DFT results

formula, space group, theory, result
Sr2AgF6, P-1, r²SCAN shifted to the HSE06 gap, refractive index at 589 nm (at 54° from c) 1.61; refractive index at 589 nm (at 43° from c) 1.67
triclinic CrO24P6V5, P1, r²SCAN+U shifted to the HSE06 gap, refractive index at 589 nm 1.57